1. Ba3Sr4O7 [No. 71]: r2SCAN+rVV10 elongation of the equilibrium shape 1.04, flatness of the equilibrium shape 1, share of the equilibrium shape on its main form of face 67 %, mean surface energy of the equilibrium shape 0.61 J/m², formation energy of a 5 nm particle -2.809 eV per atom, sphericity of the equilibrium shape 0.81
2. Gd3YV4O16 [No. 21]: r2SCAN+U bulk modulus 135 GPa
3. Ba2NbVO6 [No. 139]: DFT-HSE06 magnetic moment 0.00 μB/atom
4. AuGa2 [Fm-3m], face: (1 0 0): a learned potential, on slabs that it relaxed and DFT didn't mean surface energy of the equilibrium shape, from slabs that a learned potential relaxed and DFT didn't 1.09 J/m², share of the equilibrium shape on its main form of face, from slabs that a learned potential relaxed and DFT didn't 44 %, flatness of the equilibrium shape, from slabs that a learned potential relaxed and DFT didn't 1, elongation of the equilibrium shape, from slabs that a learned potential relaxed and DFT didn't 1, sphericity of the equilibrium shape, from slabs that a learned potential relaxed and DFT didn't 0.95, share of the equilibrium shape on {100}, from slabs that a learned potential relaxed and DFT didn't 12 %
5. AgAu3S2(01-12) surface [No. 166]: DFT-r2SCAN ionization potential 5.94 eV
6. CrZr3(P2O7)4 [No. 1]: DFT-r2SCAN density 2.98 g/cm³, energy above competing phases 33 meV/atom, cohesive energy 5.86 eV/atom
7. beta-molybdenum diboride [No. 166]: DFT-r2SCAN elongation of the equilibrium shape 1.23, flatness of the equilibrium shape 1, share of the equilibrium shape on its main form of face 63 %, mean surface energy of the equilibrium shape 2.62 J/m², formation energy of a 5 nm particle -0.252 eV per atom, sphericity of the equilibrium shape 0.91
8. Ag3SnSe4 [I-42m]: r2SCAN+rVV10 density 5.89 g/cm³, energy above competing phases 48 meV/atom, cohesive energy 3.17 eV/atom, states at Fermi level 0.66 per eV per atom